Calculated properties

With LDA, we obtain for hexagonal MnSe (space group #194) (under uniaxial strain of +0.5% in the [0001] direction) a largest local magnetic moment (spin contribution) of 3.675 μB.